Simulation summary

1. H-covered Si(110) surface, band of the bend of SiH bonded to Ge and two Si (2 modes per cell) at the reacting site after the step H* + H* → H2(g) (at two bonded surface atoms (Si-H and Ge-H)), cell area 1.3 nm²: r2SCAN+rVV10 (remark: the product may have lower forms) intensity-weighted centroid of the harmonic frequencies 622 cm^-1, harmonic wavenumber after deuteration (H → D) 460 cm^-1
2. (0001)-oriented β-Si3N4 with 6.0 NH2 and 6.0 NH surface species per nm², band of the symmetric N-H stretch of hydrogen-bonded NH2 bonded to two Si (one mode per cell) at the reacting site after the step N-MoCl4* + NH3 → N-MoCl3(NH2)* + HCl (earlier: MoCl5 binds at N-H and loses Cl as HCl; one surface proton had also moved), cell area 1.5 nm²: rev-vdW-DF2 (remark: such values missed their lab check in r2SCAN+rVV10; the product may have lower forms) harm. freq. 2839 cm^-1
3. hydroxylated α-Al2O3(0001) surface with 15.3 bridging OH groups per nm², band of the symmetric Mo-F stretch of F bonded to Mo (mixed with the bend of OH bonded to two Al; one mode per cell) at the reacting site after the step O-H* + O-MoF5* → (O)2MoF4* + HF (earlier: MoF6 binds at O-H and loses F as HF), cell area 1.4 nm²: r2SCAN+rVV10 (remark: such values missed their lab check in r2SCAN+rVV10; the product may have lower forms; less sure, as it couples to atoms that were held) harm. freq. 624 cm^-1
4. amorphous SiO2 with 4.1 OH per nm², band of the Si-O stretch of O bonded to Hf and Si (mixed with the bend of OH bonded to Hf and Si; motion of the slab's own bonds; the lower in wavenumber of 2 such; one mode per cell) at the reacting site before the step O-H* + (O)2HfCl2* → (O)3HfCl* + HCl (earlier: HfCl4 binds at O-H and loses Cl as HCl, then the grafted group loses Cl as HCl to another O-H), 1.5 nm² cell: rev-vdW-DF2 (remark: such values missed their lab check in r2SCAN+rVV10; one small patch, and a learned potential made the glass) harm. freq. 986 cm^-1
5. 4H-silicon carbide, F interstitial defect (F_i), 4H polytype, charge -1, C3v symmetry, local vibrational mode: the highest of 2 found about its light atoms, mostly of atoms other than the defect's F: r2SCAN (remark: further local modes may be missing; may lie within the host's longitudinal optical band) harm. freq. 976 cm^-1
6. C-type yttrium oxide, Al–vacancy complex (AlY–VY), charge -3, C1 symmetry, local vibrational mode: the highest of 2 found about its light atoms, mainly a stretch of O-Al: r2SCAN (remark: its lab check passed, but had no case like this) harm. freq. 748 cm^-1, ω_harm (¹⁶O→¹⁸O, one O at 1.77 Å from defect Al) 722 cm^-1
7. hydroxylated (-111) face of monoclinic-phase HfO2 with singly coordinated OH at 2.3 nm⁻² and bridging OH at 2.3 nm⁻², band of the bend of OH bonded to two Hf (the 3rd highest in wavenumber of 5 such; one mode per cell) at the reacting site after the step O-H* + HfI4 → O-HfI3* + HI, cell area 1.3 nm²: rev-vdW-DF2 (remark: such values missed their lab check in r2SCAN+rVV10; the product may have lower forms) harm. freq. 933 cm^-1
8. gaseous AlClBr⁺, singlet, cation of: bromochloroaluminium: ωB97X-D3(BJ) harmonic vibrational wavenumber (mode 1 of 4, in increasing order) 128 cm^-1, harmonic vibrational wavenumber (mode 2 of 4, in increasing order) 130 cm^-1, harmonic vibrational wavenumber (mode 3 of 4, in increasing order) 344 cm^-1, harmonic vibrational wavenumber (mode 4 of 4, in increasing order) 767 cm^-1
9. gaseous Ru(O)H, name: hydridooxoruthenium: ωB97X-D3(BJ) harmonic vibrational wavenumber (mode 1 of 3, in increasing order) 591 cm^-1, harmonic vibrational wavenumber (mode 2 of 3, in increasing order) 1001 cm^-1, harmonic vibrational wavenumber (mode 3 of 3, in increasing order) 2066 cm^-1